| compound | space group | system | method | result |
|---|---|---|---|---|
| SbI3Cl8 | P-1, triclinic | under uniaxial strain of +1% in the [100] direction | MACE-MPA-0+D3(BJ) (machine-learned potential) | energy relative to the unstrained cell 0.141 meV/atom; uniaxial stress, positive in tension 0.134 GPa |
| MnFe2Ni9 | P4/mmm | +1% biaxial strain in the (001) plane | MACE-MPA-0 (machine-learned potential) | energy relative to the unstrained cell 1.870 meV/atom; mean in-plane stress, positive in tension 2.590 GPa |
| Cr5Te8 | P-3m1, trigonal | (0001) biaxial strain, ε = -2% | PET-OMat-S (machine-learned potential) | energy relative to the unstrained cell 5.125 meV/atom; mean in-plane stress, positive in tension -1.505 GPa |
| KLaCrO3 | C2, monoclinic | (001) biaxial strain, ε = +1.6% | CHGNet 0.3.0 (machine-learned potential) | energy relative to the unstrained cell 3.598 meV/atom; mean in-plane stress, positive in tension 2.265 GPa |
| In4GaSb5 | Imm2 | +2.4% uniaxial strain along [001], other dimensions held | DFT-r2SCAN | energy relative to the unstrained cell 3.829 meV/atom; uniaxial stress, positive in tension 1.513 GPa |
| SnGeSe4 | P21/c, monoclinic | under uniaxial strain of -0.8% in the [010] direction | PET-OMat-S (machine-learned potential) | energy relative to the unstrained cell 0.205 meV/atom; uniaxial stress, positive in tension -0.290 GPa |
| HfSnS2Se2 | P3m1, trigonal | (0001) biaxial strain, ε = -3.6% | DFT (LDA) | energy relative to the unstrained cell 30.92 meV/atom; mean in-plane stress, positive in tension -6.127 GPa |
| MgHfTiO5 | Amm2, orthorhombic | (100) biaxial strain, ε = -3% | SevenNet-0 (machine-learned potential) | energy relative to the unstrained cell 23.43 meV/atom; mean in-plane stress, positive in tension -10.25 GPa |
| cubic In2Ge2O7 | - | (001) biaxial strain, ε = +1% | PET-OMat-S (machine-learned potential) | energy relative to the unstrained cell 2.672 meV/atom; mean in-plane stress, positive in tension 3.826 GPa |
| SiGe | P63mc | +3% shear strain between [11-20] and [1-100] | Tersoff (force field) | energy relative to the unstrained cell 3.331 meV/atom; shear stress 1.663 GPa |
| WGeSiO6 | P2, monoclinic | under uniaxial strain of +3% in the [001] direction | DFT-PBE | energy relative to the unstrained cell 1.789 meV/atom; uniaxial stress, positive in tension 1.358 GPa |
| Ga5AlSb6 | Cm, monoclinic | [010], [100] shear strain component = +5.4% | DFT-PBEsol | energy relative to the unstrained cell 6.479 meV/atom; shear stress 1.339 GPa |
| CSi9 | Cm, monoclinic | under uniaxial strain of -3.6% in the [001] direction | DFT-r2SCAN | energy relative to the unstrained cell 16.83 meV/atom; uniaxial stress, positive in tension -8.382 GPa |
| 2H-WSe2 | P63/mmc, hexagonal | -4.5% uniaxial deformation along [0001], cell otherwise fixed | GFN1-xTB (tight binding) | energy relative to the unstrained cell 12.54 meV/atom; uniaxial stress, positive in tension -5.572 GPa |
| zinc-blende InP | F-43m | +0.5% biaxial strain in the (001) plane | GFN1-xTB (tight binding) | energy relative to the unstrained cell 0.317 meV/atom; mean in-plane stress, positive in tension 0.382 GPa |
| WMo3S6Se2 | P3m1, trigonal | (0001) biaxial strain, ε = +4.5% | PBE+D3(BJ) | energy relative to the unstrained cell 54.42 meV/atom; mean in-plane stress, positive in tension 10.27 GPa |
| Zn3InAlO6 | R3m, rhombohedral | ε_biax = +2% in the (0001) plane, all other strains zero | PET-OMat-S (machine-learned potential) | energy relative to the unstrained cell 9.260 meV/atom; mean in-plane stress, positive in tension 5.936 GPa |
| kesterite Cu2ZnSnSe4 | I-4, tetragonal | [110], [001] shear strain component = +2.25% | DFT-PBE | energy relative to the unstrained cell 1.243 meV/atom; shear stress 0.743 GPa |
| Na2LiSbO4 | P-6m2, hexagonal | (0001) biaxial strain, ε = -1% | MACE-MPA-0 (machine-learned potential) | energy relative to the unstrained cell 1.478 meV/atom; mean in-plane stress, positive in tension -1.814 GPa |
| ZnSiO3 | R32, rhombohedral | (0001) biaxial strain, ε = +2% | rigid-ion Morse (force field) | energy relative to the unstrained cell 10.15 meV/atom; mean in-plane stress, positive in tension 8.722 GPa |
| δ-TiN | - | +2% uniaxial deformation along [001], cell otherwise fixed | MEAM (force field) | energy relative to the unstrained cell 7.068 meV/atom; uniaxial stress, positive in tension 11.50 GPa |
| KNaPt4Se3S3 | Cm, monoclinic | (001) biaxial strain, ε = -1.6% | PET-OMAD-S+D3(BJ) (machine-learned potential) | energy relative to the unstrained cell 3.059 meV/atom; mean in-plane stress, positive in tension -1.468 GPa |
| 1T-HfS2 | P-3m1 | -1% uniaxial strain along [11-20] | DFT (LDA) | energy relative to the unstrained cell 1.183 meV/atom; uniaxial stress, positive in tension -1.504 GPa |
| GeS2 | P42/nmc, tetragonal | (001) biaxial strain, ε = -1.5% | PET-MAD-S 1.6+D3(BJ) (machine-learned potential) | energy relative to the unstrained cell 4.054 meV/atom; mean in-plane stress, positive in tension -1.981 GPa |